Computed values

When Mg4In2AsPN8 (No. 6) is calculated with SCAN0 (remark: doubtful: it includes the strain energy of another functional's geometry), the energy of mixing ΔE_mix (reference states: Mg2InPN4 and Mg2InAsN4, both in space group Pmn21) is 4.600 meV/atom.